rev-vdW-DF2 run on Rh(CH3C(O)CHC(CH2)O)(acac) adsorbed on Rh(111), acac: acetylacetonate (remark: this method missed its lab check) finished: formation energy (against Rh(s), CH4(g), H2O(g) and H2(g)) = 8.95 eV
optB88-vdW//rev-vdW-DF2 run on N adatom on Ir(111) precovered with 9.7 O atoms per nm², lateral cell area: 1.03 nm² (remark: the same calculation in rev-vdW-DF2 missed its lab check on clean surfaces; the layer rearranges into a higher form than its reference, and a lower one may exist; the search may have missed a lower arrangement of the layer) finished: formation energy (against NH3(g) and H2(g)) = 2.09 eV, change in adsorption energy from the clean surface (positive if weaker) = 1.58 eV
RPBE//rev-vdW-DF2 run on Ru(dmpd) adsorbed on Ru(10-15), dmpd: 2,4-dimethylpentadienyl (remark: the same calculation in rev-vdW-DF2 missed its lab check) finished: formation energy (against Ru(s), CH4(g) and H2(g)) = 6.37 eV
optB88-vdW//rev-vdW-DF2 run on MoHCp2 adsorbed on Si-terminated tetragonal MoSi2(112) (remark: the same calculation in rev-vdW-DF2 missed its lab check) finished: formation energy (against Mo(s), CH4(g) and H2(g)) = 10.02 eV
HSE06 run on substitutional F at the O site in low-density amorphous InGaZnO4 (ρ = 5.24 g/cm³), on O site, pre-defect bond distances to Ga/In/In = 1.87/2.11/2.15 Å, E_C − E_F = 0, w.r.t. ½F2 and ½O2 (remark: a learned potential made the glass; not checked against measurements; one site in one model; in a larger cell the conduction band may take its electrons) finished: formation energy (charge -1) = 0.88 eV
optB88-vdW//rev-vdW-DF2 run on Mo(C6H6) adsorbed on Mo(321) (remark: the same calculation in rev-vdW-DF2 missed its lab check) finished: formation energy (against Mo(s), CH4(g) and H2(g)) = 4.41 eV
rev-vdW-DF2 run on SiHCH2CHCH2 adsorbed on Si-terminated NiSi2(111) (remark: this method missed its lab check) finished: formation energy (against CH4(g), SiH4(g) and H2(g)) = 1.69 eV
HISS run on self-trapped holes (a peroxide at charge +2) in amorphous In-Ga-Zn oxide (In:Ga:Zn = 5:1:3), on atoms within a few Å of an O site at the top of the valence band, originally bonded to Zn at 1.98 Å, Ga at 1.99 Å, Zn at 2.16 Å, In at 2.16 Å, Fermi level at the conduction band minimum, against the perfect film (remark: a learned potential made the glass; not checked against measurements, and a related check on crystals missed; one site in one model) finished: formation energy (charge +2) = 3.23 eV
r2SCAN run on (O2)_i in a-InGaO (In:Ga = 2:1), adjacent to a void, where the 0 charge state is a spin-triplet O2 molecule with one O coordinated to In at 2.62 Å and the other to no cation, E_F at the conduction band edge, with respect to gaseous O2 (remark: a learned potential made the glass; not checked against measurements, and a related check on crystals missed; without dispersion; one site in one model) finished: formation energy (charge 0) = 1.11 eV, formation energy (charge -1) = 0.72 eV, formation energy (charge -2) = 0.66 eV
optB88-vdW//rev-vdW-DF2 run on PF2 adsorbed on Mo/N-terminated β-Mo2N(001) (remark: the same calculation in rev-vdW-DF2 missed its lab check; some starts fell apart, so it may be short-lived) finished: formation energy (against HF(g), PH3(g) and H2(g)) = -2.56 eV
optB88-vdW//rev-vdW-DF2 run on SiH3 on Ni/Si-terminated NiSi(111) with preadsorbed Cp (1.9 nm⁻²), lateral cell area: 1.54 nm² (remark: the same calculation in rev-vdW-DF2 missed its lab check on clean surfaces) finished: formation energy (against SiH4(g) and H2(g)) = -0.98 eV
HSE06 (relaxed in HSE06) run on N on O's site in amorphous In-Zn oxide (In:Zn = 1:3), at an O site originally bonded to In at 2.08 Å, In at 2.11 Å, Zn at 2.15 Å, In at 2.35 Å, Fermi level at the conduction band minimum, against ½N2 and ½O2 (remark: a learned potential made the glass; not checked against measurements, and a related check on crystals missed; one site in one model) finished: formation energy (charge +1) = 3.90 eV, formation energy (charge 0) = 4.34 eV, formation energy (charge -1) = 4.02 eV